DFT results

germanium-I, P–P defect pair (P_Ge–P_Ge), experimental lattice constants, q = 0 / DFT-r2SCAN (remark: such values missed their lab check; one k-point can split like atoms by about 0.3 eV) / initial-state chemical shift of the Ge 2p binding energy with respect to the defect-free host, averaged over 6 atoms located 3.1 Å from the center of the defect: 0.17 eV / initial-state chemical shift of the Ge 2p binding energy with respect to the defect-free host, averaged over 4 atoms located 4.1 Å from the center of the defect: 0.09 eV / initial-state chemical shift of the Ge 2p binding energy with respect to the defect-free host, averaged over 6 atoms located 5.1 Å from the center of the defect: -0.07 eV